Calculated properties

LiUCl6 [C2] by r²SCAN+rVV10 shifted to the HSE06 gap => refractive index for 589 nm light polarised at an angle of 6° to the a-axis 1.86, RI at 589 nm (along b) 1.88, refractive index n for 589 nm light polarised almost normal to the a–b plane 1.89
monoclinic BiCrO4Cl [#12] by r²SCAN shifted to the HSE06 gap => RI at 589 nm (along b) 2.28, refractive index at 589 nm at 3° to the c axis 2.45, 589 nm index of refraction with vibration direction approximately normal to (100) 2.48
monoclinic C6H7N3O2 [#14] by r²SCAN+rVV10 shifted to the HSE06 gap => refractive index for 589 nm light polarised at an angle of 20° to the a-axis 1.86, RI at 589 nm (along b) 2.09, refractive index at 589 nm at 35° to the c axis 2.64
monoclinic FrLuF4 [#15] by r²SCAN shifted to the HSE06 gap => refractive index for 589 nm light polarised at an angle of 57° to the a-axis 1.47, RI at 589 nm (along b) 1.48, refractive index at 589 nm at 24° to the c axis 1.49
CuGaF5 [Immm] by r²SCAN shifted to the HSE06 gap => refractive index along the a axis at 589 nm 1.47, RI at 589 nm (along b) 1.45, refractive index at 589 nm for light polarized along c 1.49
CeVBr6 [C2/m] by r²SCAN+U+rVV10 shifted to the HSE06 gap => refractive index at 589 nm at 54° to the c axis 0.69, refractive index for 589 nm light polarised at an angle of 35° to the a-axis 2.17, RI at 589 nm (along b) 2.12
mcbirneyite (Cu3V2O8) by r²SCAN shifted to the HSE06 gap => refractive index at 589 nm for light polarized at 56° to b 2.14, refractive index at 589 nm at 34° to the c axis 2.22, refractive index for 589 nm light polarised at an angle of 36° to the a-axis 2.46
monoclinic Rb2NpI4Cl2 [#12] by r²SCAN+rVV10 shifted to the HSE06 gap => refractive index at 589 nm at 48° to the c axis 1.93, refractive index for 589 nm light polarised at an angle of 40° to the a-axis 2.08, RI at 589 nm (along b) 2.12
tetragonal Cu2MgTiSe4 [#121] by r²SCAN shifted to the HSE06 gap => ordinary-ray index of refraction at a wavelength of 589 nm 3.45, refractive index at 589 nm for light polarized along c 4.08
Hg2SIBr [C2/m] by r²SCAN+rVV10 shifted to the HSE06 gap => refractive index at 589 nm at 34° to the c axis 2.45, RI at 589 nm (along b) 2.65, refractive index for 589 nm light polarised at an angle of 55° to the a-axis 2.76
monoclinic FrKF4 [#15] by r²SCAN shifted to the HSE06 gap => refractive index at 589 nm at 33° to the c axis 1.35, refractive index for 589 nm light polarised at an angle of 11° to the a-axis 1.49, RI at 589 nm (along b) 1.65
gammaII-Li2FeSiO4 by r²SCAN+U shifted to the HSE06 gap => refractive index along the a axis at 589 nm 1.71, RI at 589 nm (along b) 1.72, refractive index at 589 nm for light polarized along c 1.72
CsRe3S4Br2 [P21/c] by r²SCAN+rVV10 shifted to the HSE06 gap => RI at 589 nm (along b) 2.75, refractive index at 589 nm at 36° to the c axis 2.79, refractive index for 589 nm light polarised at an angle of 12° to the a-axis 2.94
triclinic CsPaCl14 [#1] by r²SCAN+rVV10 shifted to the HSE06 gap => refractive index at 589 nm at 30° to the c axis 1.95, refractive index at 589 nm for light polarized at 24° to b 2.17, refractive index for 589 nm light polarised at an angle of 44° to the a-axis 2.50
monoclinic CaLaFeCrO6 [#7] by r²SCAN+U shifted to the HSE06 gap => refractive index for 589 nm light polarised at an angle of 3° to the a-axis 2.58, RI at 589 nm (along b) 2.66, refractive index n for 589 nm light polarised almost normal to the a–b plane 2.79
monoclinic SbOBr [#12] by r²SCAN+rVV10 shifted to the HSE06 gap => refractive index at 589 nm at 24° to the c axis 2.09, RI at 589 nm (along b) 2.53, refractive index for 589 nm light polarised at an angle of 11° to the a-axis 2.82
tetragonal Rb4Hg3Cl10 [#139] by r²SCAN+rVV10 shifted to the HSE06 gap => ordinary-ray index of refraction at a wavelength of 589 nm 1.97, refractive index at 589 nm for light polarized along c 1.96
C5H5CuN6O [P21/c] by r²SCAN+rVV10 shifted to the HSE06 gap => refractive index at 589 nm at 21° to the c axis 1.80, RI at 589 nm (along b) 2.08, refractive index for 589 nm light polarised at an angle of 30° to the a-axis 2.37
tetragonal Sr5Bi3F [#140] by r²SCAN+rVV10 shifted to the HSE06 gap => ordinary-ray index of refraction at a wavelength of 589 nm 3.94, refractive index at 589 nm for light polarized along c 3.75
monoclinic BiIBr4 [#15] by r²SCAN shifted to the HSE06 gap with spin–orbit coupling => RI at 589 nm (along b) 2.34, refractive index at 589 nm at 41° to the c axis 2.34, refractive index for 589 nm light polarised at an angle of 44° to the a-axis 2.92
monoclinic CaGa2Cl8 [#12] by r²SCAN+rVV10 shifted to the HSE06 gap => RI at 589 nm (along b) 1.69, refractive index at 589 nm at 23° to the c axis 1.71, refractive index for 589 nm light polarised at an angle of 14° to the a-axis 1.74
orthorhombic TlAg3S2 [#60] by r²SCAN shifted to the HSE06 gap => refractive index along the a axis at 589 nm 3.41, RI at 589 nm (along b) 3.76, refractive index at 589 nm for light polarized along c 3.95
monoclinic C4H6ClCuN10 [#13] by r²SCAN+rVV10 shifted to the HSE06 gap => refractive index at 589 nm for light polarized along c 1.45, RI at 589 nm (along b) 1.31, refractive index along a* (λ = 589 nm) 2.01
rhombohedral K6AmO6 [#148] by r²SCAN shifted to the HSE06 gap => ordinary-ray index of refraction at a wavelength of 589 nm 1.92, refractive index at 589 nm for light polarized along c 1.88